- chalcopyrite copper gallium disulfide, (110) facet: r2SCAN+rVV10 ionization energy 5.52 eV
- delta-gallium(II) selenide in No. 186: r2SCAN+D4 net moment 0.00 μB/atom
- Mn6AlSi in P4/mmm: r²SCAN net moment 0.38 μB/atom
- Ba3Si2As4 in C2/c: r²SCAN electronic permittivity by r2SCAN 8.65
- tetragonal BeS4Y5 in No. 87: G₀W₀@r2SCAN lifetime of electrons at 2 eV by G0W0 5.7 fs, inelastic mean free path of electrons at 2 eV by G0W0 3.2 nm, inelastic mean free path of electrons at 5 eV by G0W0 0.6 nm
- Pb3TiO5 in P21: HSEsol computed band gap 3.44 eV
- cubic MoN4Sc3 in No. 217: r²SCAN energy of formation -1.81 eV/atom
- SmMn6Ge6 in P6/mmm: r²SCAN (remark: 4f levels left out) computed band gap 0.00 eV